Computed values

1. RuIrGeSi in P4mm: DFT-r2SCAN formation energy per atom -0.27 eV atom⁻¹
2. TiMoS3Se in P3m1: DFT (LDA) (remark: doubtful: it includes the strain energy of another functional's geometry) formation energy per atom -1.12 eV atom⁻¹
3. Co2SiWO7 in Cm: DFT-PBEsol formation energy per atom -1.69 eV atom⁻¹
4. WVGe2Si2 in P4mm: DFT-PBEsol formation energy per atom -0.29 eV atom⁻¹